{"formula": "a-SiO2 with 4.1 surface OH sites per nm²", "case": "band of the Si-O stretch of OH bonded to Si (mixed with the motion of the slab's own bonds; the lower in wavenumber of 2 such; 3 modes per cell), cell area 1.5 nm²", "xc": "rev-vdW-DF2", "remark": "not checked against measurements; one small patch, and a learned potential made the glass", "integrated IR absorption intensity per cell, polarised along the surface normal [km/mol]": 50}
{"formula": "interstitial H atom near the interface of a GeO2 layer on Ge(111)", "case": "2.2 Å into the amorphous GeO2 from interface 1, bonded to 1 O at charge +1, bonded to 1 O at charge -1, Fermi level at the VBM of Ge, against H2 molecules", "xc": "HISS", "remark": "one site in one model; includes a wider rearrangement of the stack; the H stays a proton, with its electrons on the stack's own atoms; not checked against measurements", "formation energy (q = -1) [eV]": 1.50}